Relaxed structures from a DFT study of SiHI2 adsorbed on Co/Si-terminated CoSi(100) precovered with 4.3 PF3 per nm²

They can include metastable forms and reference structures, such as a clean host or a free molecule. Learned potentials proposed many of the starting structures, and made any amorphous part.

A slab (Co48F15HI2P5Si49), relaxed in rev-vdW-DF2 with the first 48 atoms held:
120
Lattice="12.4992 0 0 -3.1248 9.3744 0 0 0 25" pbc="T T F"
Co 0 2.219 6
Co 6.25 2.219 6
Co 3.125 5.344 6
Co 9.374 5.344 6
Co 0 8.469 6
Co 6.25 8.469 6
Si 0.983 0 6.055
Si 7.232 0 6.055
Si 4.107 3.125 6.055
Si 10.357 3.125 6.055
Si 0.983 6.25 6.055
Si 7.232 6.25 6.055
Si 4.687 0.58 6.874
Si 10.937 0.58 6.874
Co 2.468 1.562 6.929
Co 8.718 1.562 6.929
Si 1.562 3.704 6.874
Si 7.812 3.704 6.874
Co -0.657 4.687 6.929
Co 5.593 4.687 6.929
Si -1.562 6.829 6.874
Si 4.687 6.829 6.874
Co 2.468 7.812 6.929
Co 8.718 7.812 6.929
Co 4.687 2.468 8.21
Co 10.937 2.468 8.21
Co 1.562 5.593 8.21
Co 7.812 5.593 8.21
Co -1.562 8.718 8.21
Co 4.687 8.718 8.21
Si 0.58 1.562 8.264
Si 6.829 1.562 8.264
Si 3.704 4.687 8.264
Si 9.954 4.687 8.264
Si 0.58 7.812 8.264
Si 6.829 7.812 8.264
Co 5.344 0 9.139
Co 11.594 0 9.139
Si 3.125 0.983 9.084
Si 9.374 0.983 9.084
Co 2.219 3.125 9.139
Co 8.469 3.125 9.139
Si 0 4.107 9.084
Si 6.25 4.107 9.084
Co -0.906 6.25 9.139
Co 5.344 6.25 9.139
Si 3.125 7.232 9.084
Si 9.374 7.232 9.084
Co 0.013 2.22 10.419
Co 6.263 2.217 10.415
Co 3.141 5.35 10.414
Co 9.388 5.357 10.418
Co 0.008 8.465 10.425
Co 6.27 8.473 10.426
Si 7.237 0.004 10.483
Si 4.114 3.128 10.485
Si 10.356 3.143 10.485
Si 0.984 6.256 10.492
Si 7.24 6.258 10.499
Si -2.143 9.36 10.505
Si 4.709 0.557 11.29
Si 10.958 0.572 11.292
Co 2.466 1.556 11.33
Co 8.707 1.568 11.334
Si 1.586 3.693 11.283
Si 7.82 3.684 11.308
Co -0.665 4.69 11.34
Co 5.592 4.681 11.326
Si -1.562 6.806 11.325
Si 4.709 6.813 11.298
Co 2.466 7.803 11.353
Co 8.717 7.807 11.393
Co 4.731 2.432 12.587
Co 10.966 2.468 12.577
Co 7.852 5.547 12.59
Co 1.623 5.561 12.586
Co -1.534 8.67 12.634
Co 4.723 8.708 12.581
Si 0.6 1.509 12.83
Si 6.835 1.494 12.874
Si 3.738 4.626 12.874
Si 9.96 4.632 12.925
Si 0.595 7.731 12.868
Si 6.851 7.759 12.873
Si 3.198 0.867 13.397
Si 9.46 0.881 13.4
Si 0.095 3.995 13.403
Co 2.244 2.995 13.531
Si 6.298 4.04 13.459
Co 5.375 6.143 13.516
Si 3.247 7.125 13.454
Co 8.455 2.966 13.58
Co -0.856 6.105 13.565
Si 9.431 7.135 13.601
Co 2.23 9.225 13.553
Co 8.48 9.326 13.554
P 11.868 0.498 15.555
P 8.413 2.788 15.644
P 2.611 3.041 15.57
P -0.437 6.137 15.589
Si 5.854 6.771 15.598
P 2.264 9.346 15.614
H 5.879 8.245 15.828
F -0.426 2.046 15.854
F 4.03 3.563 16.007
F 1.081 6.29 16.007
F 8.279 1.327 16.248
I 8.41 6.421 16.188
F 5.555 1.388 16.283
F 2.621 1.707 16.415
F -2.502 9.367 16.355
F 9.623 3.236 16.546
F 7.246 3.431 16.494
F -0.79 4.902 16.503
F -1.017 7.241 16.549
F 3.35 8.579 16.461
F 1.01 8.897 16.45
F 1.751 3.876 16.586
F 10.79 0.274 16.683
I 5.007 5.994 17.813

A slab (Co48F15HI2P5Si49), relaxed in rev-vdW-DF2 with the first 48 atoms held:
120
Lattice="12.4992 0 0 -3.1248 9.3744 0 0 0 25" pbc="T T F"
Co 0 2.219 6
Co 6.25 2.219 6
Co 3.125 5.344 6
Co 9.374 5.344 6
Co 0 8.469 6
Co 6.25 8.469 6
Si 0.983 0 6.055
Si 7.232 0 6.055
Si 4.107 3.125 6.055
Si 10.357 3.125 6.055
Si 0.983 6.25 6.055
Si 7.232 6.25 6.055
Si 4.687 0.58 6.874
Si 10.937 0.58 6.874
Co 2.468 1.562 6.929
Co 8.718 1.562 6.929
Si 1.562 3.704 6.874
Si 7.812 3.704 6.874
Co -0.657 4.687 6.929
Co 5.593 4.687 6.929
Si -1.562 6.829 6.874
Si 4.687 6.829 6.874
Co 2.468 7.812 6.929
Co 8.718 7.812 6.929
Co 4.687 2.468 8.21
Co 10.937 2.468 8.21
Co 1.562 5.593 8.21
Co 7.812 5.593 8.21
Co -1.562 8.718 8.21
Co 4.687 8.718 8.21
Si 0.58 1.562 8.264
Si 6.829 1.562 8.264
Si 3.704 4.687 8.264
Si 9.954 4.687 8.264
Si 0.58 7.812 8.264
Si 6.829 7.812 8.264
Co 5.344 0 9.139
Co 11.594 0 9.139
Si 3.125 0.983 9.084
Si 9.374 0.983 9.084
Co 2.219 3.125 9.139
Co 8.469 3.125 9.139
Si 0 4.107 9.084
Si 6.25 4.107 9.084
Co -0.906 6.25 9.139
Co 5.344 6.25 9.139
Si 3.125 7.232 9.084
Si 9.374 7.232 9.084
Co 0.018 2.224 10.42
Co 6.259 2.216 10.416
Co 3.137 5.351 10.422
Co 9.387 5.351 10.424
Co 0.019 8.47 10.424
Co 6.256 8.471 10.418
Si 0.989 0.002 10.486
Si 4.107 3.134 10.483
Si 10.364 3.135 10.484
Si 0.992 6.255 10.508
Si 7.227 6.26 10.494
Si 4.107 9.358 10.504
Si 4.712 0.56 11.29
Si 10.948 0.566 11.286
Co 2.464 1.559 11.339
Co 8.709 1.566 11.327
Si 1.585 3.687 11.312
Si 7.823 3.695 11.288
Co -0.658 4.692 11.347
Co 5.597 4.672 11.319
Si -1.54 6.817 11.297
Si 4.696 6.799 11.322
Co 8.703 7.819 11.336
Co 2.469 7.799 11.385
Co 10.979 2.442 12.586
Co 4.722 2.457 12.577
Co 1.608 5.55 12.621
Co 7.852 5.571 12.598
Co -1.521 8.688 12.594
Co 4.723 8.673 12.624
Si 6.846 1.512 12.833
Si 0.593 1.49 12.859
Si 3.722 4.62 12.92
Si 9.97 4.62 12.861
Si 0.612 7.731 12.922
Si 6.838 7.732 12.935
Si 3.231 0.858 13.395
Si 9.427 0.887 13.392
Si 0.07 4.013 13.443
Si 6.325 4.016 13.426
Si 9.431 7.146 13.403
Co 8.485 3.002 13.545
Co 5.374 6.089 13.528
Co 8.471 9.25 13.535
Co 2.248 9.291 13.542
Co 2.223 2.941 13.591
Co -0.915 6.123 13.569
Si 3.211 7.125 13.58
P 5.705 0.364 15.539
P 11.454 0.194 15.567
P 2.2 2.641 15.65
P 8.72 3.289 15.581
P -1.061 6.397 15.618
Si 5.211 5.747 15.732
F 5.808 1.899 15.917
F 1.935 1.15 16.143
F 11.779 1.641 16.1
F 10.159 3.646 16.122
F 10.006 0.11 16.198
H 5.227 4.348 16.241
F 7.954 4.495 16.249
F -0.621 7.794 16.205
F 3.922 9.286 16.229
I 2.727 6.234 16.316
F 9.994 6.35 16.263
F 3.46 2.877 16.564
F 1.146 3.34 16.586
F 8.378 2.214 16.675
F -0.358 5.493 16.697
F 9.104 8.773 16.674
F 1.578 9.346 16.689
I 6.267 6.808 17.731

A slab (Co48F15HI2P5Si49), relaxed in rev-vdW-DF2 with the first 48 atoms held:
120
Lattice="12.4992 0 0 -3.1248 9.3744 0 0 0 25" pbc="T T F"
Co 0 2.219 6
Co 6.25 2.219 6
Co 3.125 5.344 6
Co 9.374 5.344 6
Co 0 8.469 6
Co 6.25 8.469 6
Si 0.983 0 6.055
Si 7.232 0 6.055
Si 4.107 3.125 6.055
Si 10.357 3.125 6.055
Si 0.983 6.25 6.055
Si 7.232 6.25 6.055
Si 4.687 0.58 6.874
Si 10.937 0.58 6.874
Co 2.468 1.562 6.929
Co 8.718 1.562 6.929
Si 1.562 3.704 6.874
Si 7.812 3.704 6.874
Co -0.657 4.687 6.929
Co 5.593 4.687 6.929
Si -1.562 6.829 6.874
Si 4.687 6.829 6.874
Co 2.468 7.812 6.929
Co 8.718 7.812 6.929
Co 4.687 2.468 8.21
Co 10.937 2.468 8.21
Co 1.562 5.593 8.21
Co 7.812 5.593 8.21
Co -1.562 8.718 8.21
Co 4.687 8.718 8.21
Si 0.58 1.562 8.264
Si 6.829 1.562 8.264
Si 3.704 4.687 8.264
Si 9.954 4.687 8.264
Si 0.58 7.812 8.264
Si 6.829 7.812 8.264
Co 5.344 0 9.139
Co 11.594 0 9.139
Si 3.125 0.983 9.084
Si 9.374 0.983 9.084
Co 2.219 3.125 9.139
Co 8.469 3.125 9.139
Si 0 4.107 9.084
Si 6.25 4.107 9.084
Co -0.906 6.25 9.139
Co 5.344 6.25 9.139
Si 3.125 7.232 9.084
Si 9.374 7.232 9.084
Co 0.018 2.223 10.417
Co 6.259 2.218 10.415
Co 3.139 5.351 10.419
Co 9.39 5.352 10.425
Co 0.017 8.471 10.426
Co 6.258 8.467 10.422
Si 0.985 0.006 10.489
Si 4.106 3.137 10.482
Si 10.366 3.13 10.487
Si 0.994 6.256 10.506
Si 7.228 6.255 10.489
Si 4.109 9.359 10.5
Si 4.711 0.567 11.287
Si 10.952 0.561 11.295
Co 2.456 1.561 11.337
Co 8.713 1.563 11.326
Si 1.584 3.688 11.309
Si 7.82 3.693 11.291
Co -0.656 4.693 11.344
Co 5.598 4.667 11.328
Si -1.537 6.824 11.293
Si 4.694 6.793 11.324
Co 8.707 7.817 11.339
Co 2.468 7.806 11.382
Co 10.986 2.429 12.591
Co 4.723 2.462 12.571
Co 1.613 5.557 12.619
Co 7.852 5.571 12.589
Co -1.528 8.696 12.602
Co 4.715 8.674 12.618
Si 6.85 1.526 12.822
Si 9.978 4.627 12.838
Si 0.582 1.478 12.905
Si 3.724 4.621 12.93
Si 0.614 7.743 12.901
Si 6.827 7.722 12.887
Si 3.227 0.864 13.384
Si 9.421 0.884 13.403
Si 0.075 4.018 13.433
Si 9.444 7.129 13.398
Co 8.511 3.01 13.532
Si 6.344 4.02 13.469
Co 5.378 6.079 13.522
Co 2.244 9.319 13.543
Co 2.221 2.95 13.573
Co -0.905 6.134 13.563
Si 3.197 7.138 13.577
Co 8.438 9.22 13.58
P 5.711 0.515 15.522
P 8.978 3.333 15.521
P 2.235 2.666 15.625
P -0.868 6.483 15.605
P 8.245 9.125 15.64
Si 5.256 6.376 15.725
F 5.663 2.073 15.814
F 10.489 3.175 15.974
F 8.786 4.805 16.048
F 7.133 0.242 16.149
F 2.381 1.171 16.148
F -0.083 7.76 16.106
H 5.505 7.759 16.21
F 10.165 0.511 16.338
I 2.754 6.396 16.339
F 7.963 7.727 16.317
F -2.186 6.812 16.404
F 0.971 3.044 16.492
F -0.002 0.232 16.625
F 3.346 3.261 16.568
F -0.295 5.441 16.641
F 8.329 2.578 16.733
F 4.851 0.103 16.772
I 6.038 5.064 17.697

A slab (Co48F15HI2P5Si49), relaxed in rev-vdW-DF2 with the first 48 atoms held:
120
Lattice="12.4992 0 0 -3.1248 9.3744 0 0 0 25" pbc="T T F"
Co 0 2.219 6
Co 6.25 2.219 6
Co 3.125 5.344 6
Co 9.374 5.344 6
Co 0 8.469 6
Co 6.25 8.469 6
Si 0.983 0 6.055
Si 7.232 0 6.055
Si 4.107 3.125 6.055
Si 10.357 3.125 6.055
Si 0.983 6.25 6.055
Si 7.232 6.25 6.055
Si 4.687 0.58 6.874
Si 10.937 0.58 6.874
Co 2.468 1.562 6.929
Co 8.718 1.562 6.929
Si 1.562 3.704 6.874
Si 7.812 3.704 6.874
Co -0.657 4.687 6.929
Co 5.593 4.687 6.929
Si -1.562 6.829 6.874
Si 4.687 6.829 6.874
Co 2.468 7.812 6.929
Co 8.718 7.812 6.929
Co 4.687 2.468 8.21
Co 10.937 2.468 8.21
Co 1.562 5.593 8.21
Co 7.812 5.593 8.21
Co -1.562 8.718 8.21
Co 4.687 8.718 8.21
Si 0.58 1.562 8.264
Si 6.829 1.562 8.264
Si 3.704 4.687 8.264
Si 9.954 4.687 8.264
Si 0.58 7.812 8.264
Si 6.829 7.812 8.264
Co 5.344 0 9.139
Co 11.594 0 9.139
Si 3.125 0.983 9.084
Si 9.374 0.983 9.084
Co 2.219 3.125 9.139
Co 8.469 3.125 9.139
Si 0 4.107 9.084
Si 6.25 4.107 9.084
Co -0.906 6.25 9.139
Co 5.344 6.25 9.139
Si 3.125 7.232 9.084
Si 9.374 7.232 9.084
Co 0.017 2.22 10.414
Co 6.261 2.218 10.42
Co 9.381 5.348 10.425
Co 3.144 5.352 10.419
Co 0.017 8.472 10.422
Co 6.261 8.466 10.421
Si 0.983 0.007 10.485
Si 4.111 3.137 10.486
Si 10.362 3.127 10.483
Si 0.997 6.257 10.495
Si 7.225 6.253 10.498
Si 4.113 9.365 10.498
Si 4.705 0.569 11.291
Si 10.953 0.554 11.297
Co 2.453 1.569 11.333
Co 8.714 1.562 11.337
Si 1.581 3.696 11.296
Si 7.817 3.688 11.304
Co -0.66 4.696 11.326
Co 5.599 4.666 11.342
Si -1.545 6.822 11.286
Si 4.701 6.796 11.325
Co 8.707 7.808 11.348
Co 2.473 7.809 11.369
Co 10.984 2.429 12.578
Co 4.72 2.455 12.579
Co 1.623 5.565 12.606
Co 7.848 5.567 12.603
Co -1.532 8.694 12.587
Co 4.731 8.688 12.614
Si 6.852 1.522 12.847
Si 9.975 4.634 12.824
Si 0.582 1.482 12.887
Si 3.726 4.618 12.923
Si 6.831 7.72 12.913
Si 0.608 7.75 12.852
Si 3.182 0.881 13.398
Si 9.439 0.878 13.42
Si 0.063 4.03 13.402
Si 9.461 7.116 13.424
Si 6.349 4.028 13.505
Co -0.881 6.15 13.549
Si 3.235 7.16 13.53
Co 2.23 9.289 13.541
Co 2.2 2.985 13.557
Co 8.527 3.01 13.556
Co 5.353 6.082 13.558
Co 8.469 9.214 13.571
P 5.488 0.583 15.499
P 9.169 3.311 15.514
P 2.169 3.146 15.627
P -0.504 6.563 15.551
P 8.51 9.263 15.643
F 4.974 2.068 15.707
F 10.726 3.124 15.771
Si 5.694 6.21 15.804
F 0.988 6.434 16.047
F -0.758 8.047 16.035
F 9.059 4.778 16.079
H 6.897 7.053 16.055
F 6.891 0.822 16.163
F 0.834 3.607 16.339
F 3.117 4.199 16.303
F 10.296 0.163 16.438
F 0.018 0.975 16.366
F 9.012 8.027 16.492
F 2.478 1.924 16.569
F 1.58 9.344 16.717
F 8.728 2.501 16.78
F -1.176 5.835 16.768
I 3.957 7.279 17.236
I 6.204 4.377 17.452

A slab (Co48F15HI2P5Si49), relaxed in rev-vdW-DF2 with the first 48 atoms held:
120
Lattice="12.4992 0 0 -3.1248 9.3744 0 0 0 25" pbc="T T F"
Co 0 2.219 6
Co 6.25 2.219 6
Co 3.125 5.344 6
Co 9.374 5.344 6
Co 0 8.469 6
Co 6.25 8.469 6
Si 0.983 0 6.055
Si 7.232 0 6.055
Si 4.107 3.125 6.055
Si 10.357 3.125 6.055
Si 0.983 6.25 6.055
Si 7.232 6.25 6.055
Si 4.687 0.58 6.874
Si 10.937 0.58 6.874
Co 2.468 1.562 6.929
Co 8.718 1.562 6.929
Si 1.562 3.704 6.874
Si 7.812 3.704 6.874
Co -0.657 4.687 6.929
Co 5.593 4.687 6.929
Si -1.562 6.829 6.874
Si 4.687 6.829 6.874
Co 2.468 7.812 6.929
Co 8.718 7.812 6.929
Co 4.687 2.468 8.21
Co 10.937 2.468 8.21
Co 1.562 5.593 8.21
Co 7.812 5.593 8.21
Co -1.562 8.718 8.21
Co 4.687 8.718 8.21
Si 0.58 1.562 8.264
Si 6.829 1.562 8.264
Si 3.704 4.687 8.264
Si 9.954 4.687 8.264
Si 0.58 7.812 8.264
Si 6.829 7.812 8.264
Co 5.344 0 9.139
Co 11.594 0 9.139
Si 3.125 0.983 9.084
Si 9.374 0.983 9.084
Co 2.219 3.125 9.139
Co 8.469 3.125 9.139
Si 0 4.107 9.084
Si 6.25 4.107 9.084
Co -0.906 6.25 9.139
Co 5.344 6.25 9.139
Si 3.125 7.232 9.084
Si 9.374 7.232 9.084
Co 0.022 2.221 10.418
Co 6.262 2.232 10.421
Co 3.148 5.338 10.43
Co 9.381 5.348 10.423
Co 0.01 8.477 10.417
Co 6.263 8.461 10.42
Si 0.987 0.012 10.487
Si 7.236 0.011 10.48
Si 4.116 3.131 10.506
Si 10.362 3.13 10.481
Si 7.227 6.233 10.505
Si 0.992 6.251 10.481
Si 4.702 0.57 11.296
Si 10.954 0.558 11.29
Co 8.718 1.564 11.329
Si 1.581 3.687 11.305
Si 7.82 3.682 11.316
Co -0.663 4.7 11.323
Si -1.548 6.827 11.284
Si 4.71 6.804 11.305
Co 2.457 7.816 11.316
Co 8.709 7.809 11.339
Co 2.461 1.569 11.358
Co 5.604 4.653 11.409
Co 4.727 2.42 12.61
Co 10.996 2.433 12.575
Co 7.835 5.545 12.624
Co 1.596 5.563 12.596
Co -1.533 8.696 12.592
Co 4.725 8.728 12.575
Si 9.982 4.636 12.832
Si 6.826 7.731 12.843
Si 0.594 7.754 12.849
Si 0.585 1.477 12.88
Si 6.852 1.529 12.899
Si 3.712 4.594 12.875
Si 3.205 0.881 13.444
Si 9.454 0.876 13.415
Si 0.042 4.036 13.406
Si 3.195 7.135 13.371
Si 9.431 7.116 13.408
Co 8.581 2.994 13.527
Co -0.898 6.152 13.543
Co 5.285 6.177 13.494
Co 2.236 9.235 13.541
Co 2.175 2.974 13.607
Co 8.462 9.224 13.563
Si 6.389 3.978 13.662
P 8.946 3.336 15.522
H 4.123 3.522 15.637
P -0.835 6.535 15.578
P 2.488 9.154 15.579
P 8.525 9.226 15.628
P 1.898 3.041 15.68
Si 5.505 3.973 15.915
F 10.427 3.558 16.019
F -0.428 7.998 16.027
I 5.284 6.471 16.068
F 7.049 0.083 16.18
F 0.405 2.864 16.186
F 8.358 4.649 16.195
F 0.517 0.099 16.372
F 10.341 6.446 16.436
F 2.233 7.813 16.385
F 8.09 7.942 16.438
F 4.791 0.727 16.532
F 10.777 0.876 16.455
F 2.203 4.361 16.492
F 8.514 2.315 16.637
F 0.087 5.754 16.58
F 2.534 2.011 16.686
I 5.881 3.33 18.287
